Computed values

[GFN1-xTB (tight binding)] 3C-carborundum: energy relative to the R3m phase = -15.08 meV/atom